formula  space group  system  theory  remark  result
MoWSSe3  P3m1  +3% uniaxial strain along [0001]  GLLB-SC  doubtful  directionally averaged hole effective mass (harmonic mean) 0.654 mₑ
LaLuAl<sub>2</sub>O<sub>6</sub>  R32  -  DFT-LDA  -  enthalpy of formation -3.76 eV per atom